Computed values

reaction Mo(CH2CHCH2)Cp(CO)2* → Mo(CH2CHCH2)Cp(CO)* + CO* on Mo(110) precovered with 4.6 H per nm², 1.75 nm² cell by harmonic transition-state theory on r²SCAN+rVV10//rev-vdW-DF2 (remark: the same calculation in rev-vdW-DF2 missed its lab check on clean surfaces' barriers; may be too fast, as any rise to the separated fragments isn't counted) → common logarithm of the reaction probability per surface collision from the gas phase at 300 °C, layer blocking not included 0.0
reaction N2H4* → 2 NH2* on Ru(0001) precovered with 0.6 cymene per nm², 1.59 nm² cell, cymene: p-cymene by harmonic transition-state theory on optB88-vdW//rev-vdW-DF2 (remark: the same calculation in rev-vdW-DF2 missed its lab check on clean surfaces' barriers; any barrier to entering the layer is left out) → common logarithm of the reaction probability per surface collision from the gas phase at 300 °C, layer blocking not included 0.0